First-principles data

With DFT (PBE), we obtain for monoclinic In3Ge2 (C2/m) a crystal density of 6.728 g/cm^3, a mean distance to the closest neighbouring atom of 3.072 angstrom, a lattice parameter along the a axis of 17.76 angstrom, a b lattice parameter of 3.903 angstrom, a length of lattice vector c of 3.557 angstrom and a conventional unit cell angle β of 101.3 °. Calculations on CuZnO2 (Pmma) with rev-vdW-DF2 yield a crystal density of 5.332 g/cm^3, a mean distance to the closest neighbouring atom of 1.967 angstrom, a lattice parameter along the a axis of 5.510 angstrom, a b lattice parameter of 5.526 angstrom, a length of lattice vector c of 3.292 angstrom and a mean bond length between the Cu site and its 4 nearest neighbours of 1.954 angstrom. With DFT (PBEsol), we obtain for tetragonal ordered Zr0.5Ti0.5S2 (P-4m2) a crystal density of 3.934 g/cm^3, a mean distance to the closest neighbouring atom of 2.472 angstrom, a lattice parameter along the a axis of 4.270 angstrom, a length of lattice vector c of 6.187 angstrom and a mean bond length between the Zr site and its 4 nearest neighbours of 2.506 angstrom. With DFT (PBE), we obtain for tetragonal ordered W0.5Mo0.5S3 (P4/mmm) a crystal density of 3.819 g/cm^3, a mean distance to the closest neighbouring atom of 2.337 angstrom, a lattice parameter along the a axis of 6.623 angstrom, a length of lattice vector c of 4.680 angstrom and a mean bond length between the S site and its 2 nearest neighbours of 2.341 angstrom. With DFT (PBEsol), we obtain for monoclinic Hg6Sn2Se7Te (Pm) a crystal density of 9.137 g/cm^3, a mean distance to the closest neighbouring atom of 2.826 angstrom, a lattice parameter along the a axis of 9.978 angstrom, a b lattice parameter of 4.103 angstrom, a length of lattice vector c of 9.998 angstrom and a conventional unit cell angle β of 109.7 °. Calculations on cubic perovskite CsCdF3 (-2% uniaxial strain along [110]) with DFT (PBEsol) yield a crystal density of 5.654 g/cm^3, a mean distance to the closest neighbouring atom of 2.403 angstrom, a shortest Cs–neighbor distance in the first coordination shell of 3.098 angstrom, a longest Cs bond length in the first coordination shell of 3.194 angstrom and a mean ε_trans of 0.686 %. Measurements on unstrained CsCdF3 (perovskite (cubic), Pm-3m) find a density of 5.639 g/cm³ (298 K, X-ray). With PBE+D3(BJ), we obtain for 1T-TiTe2 (P-3m1) a crystal density of 6.670 g/cm^3, a mean distance to the closest neighbouring atom of 2.748 angstrom, a lattice parameter along the a axis of 3.696 angstrom, a length of lattice vector c of 6.377 angstrom and a mean bond length between the Ti site and its 6 nearest neighbours of 2.748 angstrom. When it is measured, the density is 6.28 g/cm³ and a = 3.773 Å. Calculations on hexagonal TaReSe4 (P-6m2) with PBE+D3(BJ) yield a crystal density of 9.306 g/cm^3, a mean distance to the closest neighbouring atom of 2.553 angstrom, a lattice parameter along the a axis of 3.387 angstrom, a length of lattice vector c of 12.27 angstrom and a mean bond length between the Ta site and its 6 nearest neighbours of 2.586 angstrom.